Crystal	Space group	System	Functional	Molecular CH4 adsorption energy (DFT, r2SCAN) [eV]
Rb2GeSe3	C2/m	(1 1 -1) surface plane	r²SCAN	-0.11
beta′-molybdenum(VI) oxide	-	(0 0 1) surface plane	r²SCAN	-0.13
SmPtGa4	Cmcm	(1 1 2) surface plane	r²SCAN	-0.23
orthorhombic perovskite SrNbO3	-	(0 1 0) surface plane	r²SCAN	-0.15